Calculated properties

r2SCAN gives ZrGeAs (P4/nmm) a net magnetic moment μ of 0.0 μ_B/atom.
r²SCAN+U predicts that iron(II) oxide (No. 119) has a calculated bandgap energy of 0.8 eV.
r²SCAN+rVV10 predicts that Mg₈Hg₂₃RhSe₃₂ (No. 111) has a mass per unit volume of 6.88 g/cm3, an energy above the lowest-energy combination of other phases of 67 meV atom⁻¹, an atomisation energy per atom of 2.44 eV atom⁻¹ and a D(EF) of 0.00 per eV per atom.
r2SCAN predicts that Hf₃TiC₄ (No. 221) has a net magnetic moment μ of 0.0 μ_B/atom.
r²SCAN+rVV10 predicts that Ba₃As₂Se₆ (No. 161) has a volume per atom of 31 Å³ per atom.
r²SCAN+U gives Lu₂Bi₂Te₂O₉Cl₂ (No. 1) a formation energy per atom of -2.1 eV atom⁻¹.
r2SCAN gives perovskite CaNbO₃ an equilibrium crystal shape (ECS) elongation of 1.03, a flatness of the crystal's equilibrium form of 1.08, an area fraction of the dominant facet family in the Wulff shape of 19 %, a mean surface energy of the equilibrium morphology of 1.37 J/m^2, an energy of formation of a 5 nm nanocrystal of -2.929 eV atom⁻¹ and a Wadell sphericity of the Wulff polyhedron of 0.96.
HSE06 gives MgBe₂F₆ (No. 139) a calculated min. direct gap of 9.28 eV, a mass per unit volume of 1.33 g/cm3 and an energy above the lowest-energy combination of other phases of 43 meV atom⁻¹.